Relaxed structures from a DFT study of SiH4 adsorbed on Ru(0001) precovered with 5.9 Cl per nm²

They can include metastable forms and reference structures, such as a clean host or a free molecule. Learned potentials proposed many of the starting structures, and made any amorphous part.

A slab (Cl6H4Ru64Si), relaxed in rev-vdW-DF2 with the first 32 atoms held:
75
Lattice="10.8425 0 0 -5.4212 9.3898 0 0 0 25" pbc="T T F"
Ru 0 1.565 6
Ru 2.711 1.565 6
Ru 5.421 1.565 6
Ru 8.132 1.565 6
Ru -1.355 3.912 6
Ru 1.355 3.912 6
Ru 4.066 3.912 6
Ru 6.777 3.912 6
Ru -2.711 6.26 6
Ru 0 6.26 6
Ru 2.711 6.26 6
Ru 5.421 6.26 6
Ru -4.066 8.607 6
Ru -1.355 8.607 6
Ru 1.355 8.607 6
Ru 4.066 8.607 6
Ru 1.355 0.783 8.138
Ru 4.066 0.783 8.138
Ru 6.777 0.783 8.138
Ru 9.487 0.783 8.138
Ru 0 3.13 8.138
Ru 2.711 3.13 8.138
Ru 5.421 3.13 8.138
Ru 8.132 3.13 8.138
Ru -1.355 5.477 8.138
Ru 1.355 5.477 8.138
Ru 4.066 5.477 8.138
Ru 6.777 5.477 8.138
Ru -2.711 7.825 8.138
Ru 0 7.825 8.138
Ru 2.711 7.825 8.138
Ru 5.421 7.825 8.138
Ru 0.009 1.571 10.238
Ru 2.71 1.56 10.271
Ru 5.432 1.56 10.267
Ru 8.138 1.579 10.27
Ru -1.353 3.908 10.271
Ru 1.357 3.911 10.263
Ru 4.08 3.913 10.274
Ru 6.789 3.91 10.285
Ru -2.715 6.247 10.264
Ru -0.002 6.257 10.286
Ru 2.712 6.26 10.264
Ru 5.428 6.256 10.275
Ru -4.071 8.607 10.267
Ru -1.351 8.598 10.273
Ru 1.357 8.607 10.261
Ru 4.079 8.599 10.264
Ru 4.071 0.805 12.311
Ru 6.796 0.762 12.316
Ru 9.482 0.77 12.337
Ru 2.728 3.101 12.315
Ru 5.417 3.11 12.318
Ru 1.395 5.465 12.347
Ru 4.022 5.49 12.324
Ru 6.736 5.487 12.347
Ru -2.692 7.817 12.304
Ru 0.016 7.839 12.347
Ru 2.692 7.845 12.314
Ru 5.433 7.781 12.331
Ru 1.383 0.75 12.368
Ru 0.01 3.144 12.358
Ru 8.114 3.135 12.359
Ru -1.364 5.493 12.351
H -0.042 4.577 13.407
H 1.403 0.536 14.071
H 9.517 0.612 14.069
Si 0.027 1.656 14.156
Cl 4.121 2.225 14.281
Cl -1.472 7.029 14.288
Cl 1.571 8.772 14.323
Cl 2.685 5.357 14.396
Cl 5.978 6.66 14.399
Cl 7.713 3.27 14.647
H 0.044 1.746 15.644

A slab (Cl6H4Ru64Si), relaxed in rev-vdW-DF2 with the first 32 atoms held:
75
Lattice="10.8425 0 0 -5.4212 9.3898 0 0 0 25" pbc="T T F"
Ru 0 1.565 6
Ru 2.711 1.565 6
Ru 5.421 1.565 6
Ru 8.132 1.565 6
Ru -1.355 3.912 6
Ru 1.355 3.912 6
Ru 4.066 3.912 6
Ru 6.777 3.912 6
Ru -2.711 6.26 6
Ru 0 6.26 6
Ru 2.711 6.26 6
Ru 5.421 6.26 6
Ru -4.066 8.607 6
Ru -1.355 8.607 6
Ru 1.355 8.607 6
Ru 4.066 8.607 6
Ru 1.355 0.783 8.138
Ru 4.066 0.783 8.138
Ru 6.777 0.783 8.138
Ru 9.487 0.783 8.138
Ru 0 3.13 8.138
Ru 2.711 3.13 8.138
Ru 5.421 3.13 8.138
Ru 8.132 3.13 8.138
Ru -1.355 5.477 8.138
Ru 1.355 5.477 8.138
Ru 4.066 5.477 8.138
Ru 6.777 5.477 8.138
Ru -2.711 7.825 8.138
Ru 0 7.825 8.138
Ru 2.711 7.825 8.138
Ru 5.421 7.825 8.138
Ru 6.779 3.912 10.238
Ru 0.004 1.56 10.267
Ru 2.71 1.568 10.281
Ru 5.432 1.568 10.265
Ru 8.129 1.559 10.266
Ru -1.355 3.922 10.268
Ru 1.367 3.904 10.285
Ru 4.067 3.911 10.279
Ru 2.713 6.25 10.277
Ru 5.428 6.247 10.269
Ru -2.711 6.251 10.264
Ru 0.004 6.262 10.273
Ru -4.056 8.605 10.276
Ru -1.348 8.594 10.268
Ru 1.359 8.608 10.262
Ru 4.07 8.611 10.27
Ru 6.778 0.744 12.324
Ru 4.056 0.772 12.302
Ru 9.492 0.797 12.317
Ru -0.011 3.108 12.317
Ru 8.161 3.107 12.347
Ru -1.319 5.495 12.326
Ru 1.312 5.477 12.33
Ru 4.072 5.491 12.327
Ru -2.693 7.838 12.32
Ru 2.727 7.822 12.317
Ru 5.402 7.803 12.316
Ru 0.039 7.853 12.326
Ru 1.345 0.774 12.361
Ru 5.39 3.097 12.361
Ru 2.725 3.156 12.373
Ru 6.796 5.55 12.393
H 5.368 2.83 14.036
H 6.995 5.923 13.998
H 8.215 3.05 14.066
Si 6.744 3.966 14.117
Cl -0.205 1.547 14.31
Cl 4.115 7.063 14.284
Cl -2.57 9.258 14.284
Cl -0.076 5.351 14.378
Cl 0.931 8.93 14.381
Cl 2.751 3.43 14.678
H 6.707 4.039 15.603

A slab (Cl6H4Ru64Si), relaxed in rev-vdW-DF2 with the first 32 atoms held:
75
Lattice="10.8425 0 0 -5.4212 9.3898 0 0 0 25" pbc="T T F"
Ru 0 1.565 6
Ru 2.711 1.565 6
Ru 5.421 1.565 6
Ru 8.132 1.565 6
Ru -1.355 3.912 6
Ru 1.355 3.912 6
Ru 4.066 3.912 6
Ru 6.777 3.912 6
Ru -2.711 6.26 6
Ru 0 6.26 6
Ru 2.711 6.26 6
Ru 5.421 6.26 6
Ru -4.066 8.607 6
Ru -1.355 8.607 6
Ru 1.355 8.607 6
Ru 4.066 8.607 6
Ru 1.355 0.783 8.138
Ru 4.066 0.783 8.138
Ru 6.777 0.783 8.138
Ru 9.487 0.783 8.138
Ru 0 3.13 8.138
Ru 2.711 3.13 8.138
Ru 5.421 3.13 8.138
Ru 8.132 3.13 8.138
Ru -1.355 5.477 8.138
Ru 1.355 5.477 8.138
Ru 4.066 5.477 8.138
Ru 6.777 5.477 8.138
Ru -2.711 7.825 8.138
Ru 0 7.825 8.138
Ru 2.711 7.825 8.138
Ru 5.421 7.825 8.138
Ru 5.423 6.261 10.237
Ru 0.008 1.566 10.275
Ru 2.729 1.563 10.271
Ru 5.421 1.57 10.285
Ru 8.136 1.568 10.269
Ru -1.35 3.906 10.258
Ru 1.362 3.904 10.276
Ru 4.081 3.913 10.274
Ru 6.765 3.903 10.27
Ru -2.707 6.269 10.265
Ru 0.003 6.252 10.268
Ru 2.72 6.26 10.271
Ru -4.061 8.596 10.27
Ru -1.351 8.608 10.273
Ru 1.351 8.608 10.278
Ru 4.074 8.602 10.271
Ru 4.075 0.738 12.339
Ru 1.359 0.796 12.309
Ru 6.8 0.785 12.321
Ru 9.466 0.77 12.317
Ru 2.707 3.115 12.319
Ru 8.145 3.152 12.316
Ru -1.367 5.45 12.312
Ru 1.35 5.506 12.318
Ru 6.803 5.469 12.34
Ru -2.677 7.848 12.334
Ru 0.005 7.775 12.332
Ru 2.722 7.845 12.314
Ru -0.006 3.137 12.352
Ru 5.423 3.103 12.36
Ru 4.006 5.441 12.383
Ru 5.435 7.888 12.382
H 3.723 5.252 14.012
H 6.912 5.5 14.053
Si 5.361 6.262 14.116
H 5.554 8.091 14.053
Cl 8.197 0.168 14.295
Cl 1.473 2.316 14.283
Cl -1.579 4.014 14.319
Cl 0.919 6.66 14.385
Cl -1.922 8.868 14.393
Cl 5.48 2.731 14.657
H 5.298 6.26 15.602

A slab (Cl6H4Ru64Si), relaxed in rev-vdW-DF2 with the first 32 atoms held:
75
Lattice="10.8425 0 0 -5.4212 9.3898 0 0 0 25" pbc="T T F"
Ru 0 1.565 6
Ru 2.711 1.565 6
Ru 5.421 1.565 6
Ru 8.132 1.565 6
Ru -1.355 3.912 6
Ru 1.355 3.912 6
Ru 4.066 3.912 6
Ru 6.777 3.912 6
Ru -2.711 6.26 6
Ru 0 6.26 6
Ru 2.711 6.26 6
Ru 5.421 6.26 6
Ru -4.066 8.607 6
Ru -1.355 8.607 6
Ru 1.355 8.607 6
Ru 4.066 8.607 6
Ru 1.355 0.783 8.138
Ru 4.066 0.783 8.138
Ru 6.777 0.783 8.138
Ru 9.487 0.783 8.138
Ru 0 3.13 8.138
Ru 2.711 3.13 8.138
Ru 5.421 3.13 8.138
Ru 8.132 3.13 8.138
Ru -1.355 5.477 8.138
Ru 1.355 5.477 8.138
Ru 4.066 5.477 8.138
Ru 6.777 5.477 8.138
Ru -2.711 7.825 8.138
Ru 0 7.825 8.138
Ru 2.711 7.825 8.138
Ru 5.421 7.825 8.138
Ru 0.009 1.562 10.237
Ru 2.708 1.562 10.274
Ru 5.432 1.561 10.267
Ru 8.138 1.579 10.268
Ru -1.353 3.901 10.273
Ru 1.359 3.905 10.27
Ru 4.077 3.914 10.278
Ru 6.788 3.91 10.286
Ru -2.713 6.246 10.273
Ru -0.003 6.257 10.272
Ru 2.711 6.262 10.268
Ru 5.427 6.257 10.275
Ru -4.07 8.608 10.27
Ru -1.353 8.599 10.273
Ru 1.356 8.608 10.259
Ru 4.08 8.6 10.265
Ru 4.074 0.808 12.315
Ru 6.794 0.761 12.318
Ru 9.472 0.766 12.337
Ru 2.726 3.113 12.319
Ru 5.416 3.107 12.319
Ru -1.358 5.489 12.32
Ru 1.385 5.474 12.316
Ru 4.023 5.495 12.329
Ru 6.735 5.49 12.345
Ru -2.695 7.817 12.31
Ru 0.013 7.824 12.34
Ru 5.43 7.785 12.334
Ru 2.697 7.851 12.315
Ru 1.403 0.74 12.382
Ru 8.113 3.143 12.355
Ru 0.003 3.2 12.384
H 1.516 0.514 14.05
H -0.079 3.561 14.003
H 9.441 0.686 14.056
Si 0.042 1.622 14.118
Cl 4.181 2.199 14.296
Cl -1.439 6.961 14.282
Cl 1.58 8.755 14.324
Cl 2.605 5.244 14.378
Cl 5.938 6.633 14.396
Cl 7.728 3.301 14.646
H 0.079 1.683 15.603

A slab (Cl6H4Ru64Si), relaxed in rev-vdW-DF2 with the first 32 atoms held:
75
Lattice="10.8425 0 0 -5.4212 9.3898 0 0 0 25" pbc="T T F"
Ru 0 1.565 6
Ru 2.711 1.565 6
Ru 5.421 1.565 6
Ru 8.132 1.565 6
Ru -1.355 3.912 6
Ru 1.355 3.912 6
Ru 4.066 3.912 6
Ru 6.777 3.912 6
Ru -2.711 6.26 6
Ru 0 6.26 6
Ru 2.711 6.26 6
Ru 5.421 6.26 6
Ru -4.066 8.607 6
Ru -1.355 8.607 6
Ru 1.355 8.607 6
Ru 4.066 8.607 6
Ru 1.355 0.783 8.138
Ru 4.066 0.783 8.138
Ru 6.777 0.783 8.138
Ru 9.487 0.783 8.138
Ru 0 3.13 8.138
Ru 2.711 3.13 8.138
Ru 5.421 3.13 8.138
Ru 8.132 3.13 8.138
Ru -1.355 5.477 8.138
Ru 1.355 5.477 8.138
Ru 4.066 5.477 8.138
Ru 6.777 5.477 8.138
Ru -2.711 7.825 8.138
Ru 0 7.825 8.138
Ru 2.711 7.825 8.138
Ru 5.421 7.825 8.138
Ru -1.351 3.912 10.249
Ru 2.718 1.548 10.286
Ru 0.008 1.559 10.266
Ru 5.42 1.559 10.254
Ru 8.135 1.555 10.278
Ru 1.359 3.9 10.271
Ru 4.076 3.912 10.262
Ru 6.776 3.91 10.273
Ru -2.7 6.26 10.267
Ru -0.002 6.269 10.28
Ru 2.726 6.265 10.269
Ru 5.424 6.257 10.278
Ru -4.054 8.609 10.274
Ru -1.355 8.608 10.291
Ru 1.364 8.604 10.27
Ru 4.07 8.604 10.284
Ru 1.323 0.791 12.342
Ru 4.09 0.795 12.34
Ru 6.758 0.799 12.322
Ru 9.519 0.775 12.33
Ru -0.032 3.14 12.314
Ru 2.716 3.139 12.308
Ru 5.426 3.114 12.317
Ru 8.164 3.152 12.315
Ru 4.047 5.442 12.328
Ru -1.353 5.456 12.319
Ru 1.378 5.463 12.299
Ru 6.775 5.488 12.314
Ru -2.724 7.8 12.334
Ru 0.029 7.825 12.338
Ru 2.676 7.837 12.342
Ru 5.432 7.8 12.321
Cl 5.437 1.647 14.276
Cl -1.379 3.979 14.281
Cl 2.813 4.582 14.278
Cl -3.996 6.926 14.277
Cl -0.019 0.671 14.383
Cl 1.347 7.7 14.384
H -2.138 9.009 15.702
H 2.567 1.909 16.101
Si 2.918 0.614 16.751
H 1.749 0.112 17.527
H 4.078 0.817 17.664

A slab (Cl6H4Ru64Si), relaxed in rev-vdW-DF2 with the first 32 atoms held:
75
Lattice="10.8425 0 0 -5.4212 9.3898 0 0 0 25" pbc="T T F"
Ru 0 1.565 6
Ru 2.711 1.565 6
Ru 5.421 1.565 6
Ru 8.132 1.565 6
Ru -1.355 3.912 6
Ru 1.355 3.912 6
Ru 4.066 3.912 6
Ru 6.777 3.912 6
Ru -2.711 6.26 6
Ru 0 6.26 6
Ru 2.711 6.26 6
Ru 5.421 6.26 6
Ru -4.066 8.607 6
Ru -1.355 8.607 6
Ru 1.355 8.607 6
Ru 4.066 8.607 6
Ru 1.355 0.783 8.138
Ru 4.066 0.783 8.138
Ru 6.777 0.783 8.138
Ru 9.487 0.783 8.138
Ru 0 3.13 8.138
Ru 2.711 3.13 8.138
Ru 5.421 3.13 8.138
Ru 8.132 3.13 8.138
Ru -1.355 5.477 8.138
Ru 1.355 5.477 8.138
Ru 4.066 5.477 8.138
Ru 6.777 5.477 8.138
Ru -2.711 7.825 8.138
Ru 0 7.825 8.138
Ru 2.711 7.825 8.138
Ru 5.421 7.825 8.138
Ru 6.778 3.92 10.236
Ru 0.007 1.559 10.261
Ru 2.715 1.553 10.274
Ru 5.438 1.561 10.266
Ru 8.127 1.554 10.27
Ru -1.353 3.926 10.27
Ru 1.358 3.908 10.272
Ru 4.074 3.909 10.264
Ru -2.709 6.251 10.267
Ru 0.003 6.26 10.272
Ru 2.706 6.257 10.278
Ru 5.428 6.26 10.267
Ru -4.06 8.604 10.287
Ru -1.337 8.606 10.263
Ru 1.357 8.609 10.284
Ru 4.072 8.607 10.264
Ru 4.062 0.77 12.312
Ru 9.513 0.802 12.315
Ru -0.012 3.108 12.311
Ru 2.722 3.146 12.306
Ru 8.146 3.122 12.344
Ru 4.054 5.441 12.314
Ru -1.339 5.486 12.336
Ru 1.347 5.457 12.341
Ru -2.696 7.841 12.338
Ru 0.009 7.788 12.333
Ru 2.751 7.832 12.323
Ru 1.345 0.799 12.354
Ru 6.77 0.75 12.353
Ru 5.398 3.1 12.352
Ru 6.777 5.498 12.366
Ru 5.376 7.808 12.361
H 6.797 6.949 13.402
H 5.353 2.924 14.057
H 8.143 2.987 14.068
Si 6.748 3.989 14.149
Cl -0.141 1.747 14.317
Cl 2.779 4.503 14.307
Cl -0.271 6.335 14.337
Cl -2.514 9.349 14.298
Cl 4.049 7.734 14.393
Cl 6.623 0.386 14.649
H 6.73 4.075 15.637

A slab (Cl6H4Ru64Si), relaxed in rev-vdW-DF2 with the first 32 atoms held:
75
Lattice="10.8425 0 0 -5.4212 9.3898 0 0 0 27.5" pbc="T T F"
Ru 0 1.565 6
Ru 2.711 1.565 6
Ru 5.421 1.565 6
Ru 8.132 1.565 6
Ru -1.355 3.912 6
Ru 1.355 3.912 6
Ru 4.066 3.912 6
Ru 6.777 3.912 6
Ru -2.711 6.26 6
Ru 0 6.26 6
Ru 2.711 6.26 6
Ru 5.421 6.26 6
Ru -4.066 8.607 6
Ru -1.355 8.607 6
Ru 1.355 8.607 6
Ru 4.066 8.607 6
Ru 1.355 0.783 8.138
Ru 4.066 0.783 8.138
Ru 6.777 0.783 8.138
Ru 9.487 0.783 8.138
Ru 0 3.13 8.138
Ru 2.711 3.13 8.138
Ru 5.421 3.13 8.138
Ru 8.132 3.13 8.138
Ru -1.355 5.477 8.138
Ru 1.355 5.477 8.138
Ru 4.066 5.477 8.138
Ru 6.777 5.477 8.138
Ru -2.711 7.825 8.138
Ru 0 7.825 8.138
Ru 2.711 7.825 8.138
Ru 5.421 7.825 8.138
Ru -1.353 3.912 10.25
Ru 2.717 1.548 10.284
Ru 0.007 1.559 10.266
Ru 5.42 1.56 10.255
Ru 8.134 1.554 10.281
Ru 1.358 3.9 10.271
Ru 4.076 3.912 10.263
Ru 6.775 3.91 10.275
Ru -2.701 6.26 10.268
Ru -0.002 6.269 10.28
Ru 2.726 6.264 10.27
Ru 5.424 6.257 10.279
Ru -4.055 8.609 10.275
Ru -1.355 8.607 10.291
Ru 1.363 8.604 10.271
Ru 4.069 8.604 10.285
Ru 1.323 0.792 12.342
Ru 4.088 0.793 12.34
Ru 6.755 0.799 12.324
Ru 9.52 0.776 12.333
Ru -0.033 3.14 12.314
Ru 2.715 3.139 12.308
Ru 5.425 3.112 12.319
Ru 8.162 3.152 12.316
Ru 4.046 5.442 12.329
Ru -1.354 5.456 12.318
Ru 1.377 5.463 12.3
Ru 6.775 5.49 12.317
Ru -2.724 7.801 12.335
Ru 0.029 7.825 12.337
Ru 2.676 7.836 12.342
Ru 5.432 7.801 12.322
Cl 5.401 1.635 14.281
Cl -1.384 3.983 14.281
Cl 2.811 4.579 14.281
Cl -3.989 6.94 14.28
Cl -0.007 0.688 14.384
Cl 1.35 7.705 14.383
H 2.19 1.377 17.134
H 3.866 3.111 17.437
H 4.46 0.776 17.764
Si 3.381 1.79 17.931
H 3.011 1.898 19.369
